Simulation summary

HgGe2SnSe4 (Cmmm) by PBEsol → DOS near EF (about ±0.2 eV) 0.204 states/eV per atom
Mn6BGe2 (P-62m), +1.5% uniaxial strain along [11-20], other dimensions held by PBEsol → DOS near EF (about ±0.2 eV) 0.724 states/eV per atom, spin polarization near the Fermi level 67.27 %, highest spin moment of any atom 2.442 μB, energy difference ΔE with respect to the unstrained lattice 2.019 meV/atom, uniaxial stress (+ tensile, − compressive) 4.472 GPa
Co3N (P6_322), AFM stacking of FM (0001) layers by r2SCAN → DOS near EF (about ±0.2 eV) 0.721 states/eV per atom, highest spin moment of any atom 1.397 μB, energy relative to the ferromagnetically initialized state 10.18 meV per Co atom
MnPt7 (Cmmm) by WC → DOS near EF (about ±0.2 eV) 1.211 states/eV per atom, spin polarization near the Fermi level 22.18 %, highest spin moment of any atom 3.628 μB
GaRe5 (Cmmm) by r2SCAN → DOS near EF (about ±0.2 eV) 0.887 states/eV per atom, Voigt–Reuss–Hill shear modulus 71.30 GPa, Hill-averaged Young's modulus 199.1 GPa, ν_VRH 0.396, longitudinal sound velocity vl (polycrystalline) 4.686 km/s, polycrystalline shear wave velocity 1.943 km/s
Ca2PdAu3In2 (P3m1), at 2 GPa by rMGGAC (remark: doubtful: the run may have ended in a false, metastable or unconverged electronic or spin state) → DOS near EF (about ±0.2 eV) 0.463 states/eV per atom
IrCoAl2 (P4/mmm), +1% biaxial strain in the (001) plane by SCAN → DOS near EF (about ±0.2 eV) 0.213 states/eV per atom, avg. Fermi velocity vF 6.477 10⁵ m/s, spin polarization near the Fermi level 28.86 %, highest spin moment of any atom 0.653 μB
Al2Hf5N3 (R-3m), under uniaxial strain of +0.5% in the [11-20] direction by HSE06 → DOS near EF (about ±0.2 eV) 0.266 states/eV per atom